Simulation summary

We ran ωB97X-D3(BJ) on the ScBr3···CH3CH2OH precursor complex on the gas-phase protolysis pathway to Sc(CH3CH2O)Br2 + HBr (singlet) and found that its Sc-Br distance (bond that the reaction breaks) is 2.45 Å, its Sc-Br Mayer bond order (bond that the reaction breaks) is 1.02, its H-O distance (bond that the reaction breaks) is 0.97 Å, its H-O Mayer bond order (bond that the reaction breaks) is 0.93, its Sc-O distance (bond that the reaction forms) is 2.13 Å and its Sc-O Mayer bond order (bond that the reaction forms) is 0.37.